DFT results

Calculations on Ag2PbSnTe4 (I-4) (+1.6% isotropic strain within the (001) plane) with DFT (PBEsol) yield a calculated bandgap of 0.00 eV.